Computed values

low-density non-crystalline InGaZnO4 (mass density 5.24 g/cm³), O atom (bonded to 2 In and 1 Ga; 2.73 Å from the defect) at an O vacancy (charge +2; the missing O was bonded to 1 In, 1 Ga and 1 Zn; nearest metals In at 2.3 Å, Zn at 2.4 Å, Ga at 2.8 Å, In at 3.1 Å and Ga at 3.4 Å)
functional: HSE06 on r²SCAN geometries
remark: such values missed their lab check; a learned potential made the glass
NQCC C_Q for ¹⁷O: 5.16 MHz